Crystal & Space group & Case & Functional & Result \\
\hline
InSe & - & sheet, +2% biaxial strain in its plane & DFT (LDA) & mean nearest-neighbour distance 2.641 angstrom; distance between the outermost atomic planes 3.259 angstrom; min. Se–1NN distance 2.641 angstrom; longest Se bond length in the first coordination shell 2.671 angstrom \\
Na$_3$Li$_3$CdBr$_8$ & C2/m, monoclinic & under biaxial strain of -1.5% in the (100) plane & DFT-PBEsol & longest Li bond length in the first coordination shell 2.848 angstrom; ε$_⊥$ (normal to the (100) plane) 1.133 % \\